Simulation summary

* SiH2CH3 adsorbed on a silicon-terminated NbSi2(10-12) slab precovered with 16.3 fluorine atoms per nm², periodic surface cell of 1.53 square nanometres: rev-vdW-DF2 (remark: the surface itself rearranges; the layer rearranges into a higher form than its reference, and a lower one may exist; the layer has a lower arrangement that the search missed; may include a further rebuilding of the surface) net Bader charge on the adsorbate 0.43 e, work function change on adsorption -0.37 eV, highest harmonic wavenumber of the adsorbate 3083 cm-1
* CF2_ads on rhodium (100): rev-vdW-DF2 net Bader charge on the adsorbate -0.31 e, work function change on adsorption (one adsorbate per 1.16 nm²) 0.17 eV, highest harmonic wavenumber of the adsorbate 1001 cm-1
* adsorbed Rh(CO) on RhAl(110) (mixed Al/Rh termination, AlCl precoverage 4.9 nm⁻²), periodic surface cell of 1.01 square nanometres: rev-vdW-DF2 net Bader charge on the adsorbate -2.16 e, work function change on adsorption 0.59 eV, highest harmonic wavenumber of the adsorbate 2029 cm-1
* TiF4 on Al-terminated Al3Ti(110) with a preadsorbed CH3CH(CH2)CH3 density of 3.6 × 10¹⁴ cm⁻², periodic surface cell of 1.4 square nanometres: rev-vdW-DF2 net Bader charge on the adsorbate -2.04 e, work function change on adsorption 0.13 eV, highest harmonic wavenumber of the adsorbate 514 cm-1
* SiHCl2 adsorbed on a silicon-terminated TaSi2(10-12) slab precovered with 15.7 fluorine atoms per nm², periodic surface cell of 1.53 square nanometres: rev-vdW-DF2 (remark: the surface itself rearranges; the layer rearranges into a lower form than its reference; the layer has a lower arrangement that the search missed; the search may have missed a lower arrangement of the layer; may include a further rebuilding of the surface) net Bader charge on the adsorbate 0.13 e, work function change on adsorption -0.02 eV, highest harmonic wavenumber of the adsorbate 2169 cm-1
* N2 adsorbed on Ru(0001) precovered with 0.6 cymene per nm², 1.59 nm² cell, cymene: p-cymene: rev-vdW-DF2 net Bader charge on the adsorbate -0.29 e, work function change on adsorption 0.09 eV, highest harmonic wavenumber of the adsorbate 2094 cm-1
* B2H6 on clean GaN(10-10), adsorbed as the whole molecule, 1.01 per square nanometre: r²SCAN+rVV10 (remark: at best metastable, as a reacted form is lower in r2SCAN+rVV10) net Bader charge on the adsorbate 0.01 e, vacuum level shift on adsorption -0.47 eV
* SiH2I2 adsorbed on Si-terminated CoSi2(111) precovered with 2.7 Me-amd per nm², 1.49 nm² cell, Me-amd: N,N'-dimethylacetamidinate: rev-vdW-DF2 (remark: the layer has a lower arrangement that the search missed) net Bader charge on the adsorbate -0.19 e, work function change on adsorption 0.64 eV, highest harmonic wavenumber of the adsorbate 2126 cm-1
* W(CH3)(CH)_ads on tungsten (110): rev-vdW-DF2 net Bader charge on the adsorbate -1.05 e, work function change on adsorption (one adsorbate per 1.14 nm²) -0.68 eV, highest harmonic wavenumber of the adsorbate 2960 cm-1
* CH3OH adsorbed on Mo(110) precovered with 5.3 I per nm², 1.12 nm² cell: rev-vdW-DF2 (remark: the layer rearranges into a higher form than its reference, and a lower one may exist) net Bader charge on the adsorbate -0.02 e, work function change on adsorption -0.38 eV, highest harmonic wavenumber of the adsorbate 3493 cm-1
* AlI3 adsorbed on Al-terminated γ-TiAl(110) precovered with 17.5 Al per nm², periodic surface cell of 1.37 square nanometres: rev-vdW-DF2 net Bader charge on the adsorbate -1.02 e, work function change on adsorption 0.33 eV, highest harmonic wavenumber of the adsorbate 357 cm-1
* atomic I adsorbed on Si-terminated NiSi2(111) precovered with 8.7 Cl per nm², 1.15 nm² cell: rev-vdW-DF2 (remark: the surface itself rearranges; the layer rearranges into a higher form than its reference, and a lower one may exist) net Bader charge on the adsorbate -0.35 e, work function change on adsorption -0.16 eV, highest harmonic wavenumber of the adsorbate 137 cm-1
* Cl adsorbed at the Ni termination of δ-Ni2Si(100) (b < a < c axis convention) in the presence of 3.8 pre-adsorbed N(CH3)2 per nm², periodic surface cell of 1.05 square nanometres: rev-vdW-DF2 (remark: the layer rearranges into a higher form than its reference, and a lower one may exist) net Bader charge on the adsorbate -0.55 e, work function change on adsorption 0.23 eV, highest harmonic wavenumber of the adsorbate 221 cm-1
* ZrCl4 on a fluorinated rutile GeO2(110) slab with 5.6 terminal and 5.6 bridging F per square nanometre, adsorbed as the whole molecule, 0.93 per square nanometre: r²SCAN+rVV10 net Bader charge on the adsorbate 0.06 e, vacuum level shift on adsorption 0.64 eV
* SiH2(NEt2)2 adsorbed on fluorinated rutile TiO2(110), with 5.2 terminal F and 5.2 bridging F per nm², adsorbed as the whole molecule, 0.65 per square nanometre: r²SCAN+rVV10 (remark: the gap nearly closes, so it's sensitive to the cell and method; the surface is metastable, as it has a lower form; at best metastable, as a reacted form is lower in r2SCAN+rVV10) net Bader charge on the adsorbate 0.72 e, vacuum level shift on adsorption -1.80 eV, magnitude of the adsorbate's Hirshfeld spin moment 0.69 μB
* Ir(acac)(CO)2 adsorbed on Ir(211) precovered with 1.6 acac per nm², 1.82 nm² cell, acac: acetylacetonate: rev-vdW-DF2 (remark: the layer rearranges into a higher form than its reference, and a lower one may exist; the layer has a lower arrangement that the search missed; the search may have missed a lower arrangement of the layer) net Bader charge on the adsorbate -0.39 e, work function change on adsorption 0.10 eV, highest harmonic wavenumber of the adsorbate 3071 cm-1